DFT results

NiCdCl4 (space group C2/m, #12), -2.4% uniaxial strain parallel to [010]
functional: PBE0
magnetic moment: 0.33 μB/atom

TlMn2NaF7 (space group Imm2, #44)
functional: PBE+U
magnetic moment: 0.82 μB/atom

Cr2BiBr2I (space group Pmm2)
functional: rev-vdW-DF2
remark: doubtful: the k-mesh, or the interpolation on it, may be too coarse
magnetic moment: 1.10 μB/atom

sodium manganese dioxide (space group P-1, #2), under uniaxial strain of +1% in the [001] direction, other dimensions fixed
functional: r2SCAN
magnetic moment: 0.00 μB/atom

AlFeMg3O6 (space group R3m, #160)
functional: PBE+U
magnetic moment: 0.00 μB/atom

CdCoO3 (space group P4/mmm), started as P4/mbm
functional: LAK
magnetic moment: 0.52 μB/atom

Ni3ZnO4 (space group R-3m, #166), biaxial ε∥ = +2%, (0001) plane
functional: PBEsol+U
magnetic moment: 0.00 μB/atom

MnP2FeO6 (space group R3, #146), biaxial ε∥ = -1%, (0001) plane
functional: PBE
magnetic moment: 0.10 μB/atom

lanthanum ferrite (space group R3m, #160)
functional: PBE+U
magnetic moment: 0.00 μB/atom
experiment: LaFeO3 (orthorhombic perovskite, Pnma): saturation moment per atom 0.0088 μB (single crystal, in a saturating field, weak ferromagnetic moment of canted antiferromagnet, bulk)

Re2Se3Te (space group P3m1, #156)
functional: r2SCAN
magnetic moment: 0.12 μB/atom

AlCrTi4N2 (space group P-6m2, #187), under uniaxial strain of +1% in the [0001] direction, other dimensions fixed
functional: PBEsol
magnetic moment: 0.29 μB/atom

yttrium chromite (space group R-3c, #167), biaxial ε∥ = -1.5%, (0001) plane
functional: B3LYP
magnetic moment: 0.00 μB/atom

V3LuO9 (space group P21/m, #11)
functional: PBE+U
magnetic moment: 0.00 μB/atom

AlInCo4Fe2 (space group R-3m, #166), biaxial ε∥ = +1.2%, (0001) plane
functional: LDA
magnetic moment: 1.28 μB/atom

V2LaKO6 (space group P4/mmm, #123)
functional: HSE03
magnetic moment: 0.20 μB/atom

EuSb2S4 (space group Pnma, #62)
functional: PBE+U
magnetic moment: 1.00 μB/atom